Computed values

| Compound | Space group | Functional | Result |
|---|---|---|---|
| Zn3Ir | No. 139 | r2SCAN | absorption cross section per particle volume (C_abs/V) for a small sphere immersed in water, 400 to 700 nm 14 μm²/μm³; absorption cross section per particle volume (C_abs/V) for a small sphere immersed in water, 700 to 1350 nm 6.9 μm²/μm³ |
| Mn2Ba2As2O | No. 12 | GW (G₀W₀@r2SCAN) | computed band gap 1.6 eV |
| NpPb2TlO8 | No. 65 | r2SCAN | Np atomic magnetic moment μ(Np) 1.10 Bohr magnetons |
| Zn4AuSc5 | No. 123 | r2SCAN | worst-axis ρ_0λ 17.6 ×10⁻¹⁶ Ω m² |
| Ir2Mg3Sr | No. 191 | r2SCAN | plasma energy ħω_p 3.51 eV; Fermi-surface rms average of v_F 4.62 ×10⁵ m/s; resistivity–mean free path product (ρλ) 21.4 ×10⁻¹⁶ Ω m²; minimum plasma frequency 2.19 eV; ω_p,max 5.23 eV; product of resistivity and electron mean free path along the most favourable axis 11.1 ×10⁻¹⁶ Ω m² |
| PtNiLa3 | No. 12 | r2SCAN | DOS at E_F with SOC 0.91 per eV per atom; cohesive energy including spin-orbit coupling 4.84 eV atom⁻¹ |
| KLi2SbS4 | I-42m | HSE06 | computed band gap 3.3 eV |
| Ti3SiN4 | No. 221 | r2SCAN | titanium 3d density of states at the Fermi energy per eV per titanium atom 0.86; silicon 3p density of states at the Fermi energy per eV per silicon atom 0.090; nitrogen 2p density of states at the Fermi energy per eV per nitrogen atom 0.095 |